First-principles data

Ge2Li3Pt2 in R-3m, No. 166 by r²SCAN => Drude plasma energy ħΩ_p 6.27 eV, r.m.s. Fermi speed 8.72 ×10⁵ m/s, product of resistivity and mean free path 11.6 ×10⁻¹⁶ Ω m², minimum unscreened plasma frequency 3.45 eV, Drude plasma energy (maximum over directions) 7.28 eV, ρλ product along the best axis 9.06 ×10⁻¹⁶ Ω m²
BaLa2Ag in P4mm by r²SCAN => CIE 1976 lightness 81, CIELAB red-green coordinate a* 1, b* 5, CIELAB chroma C* 5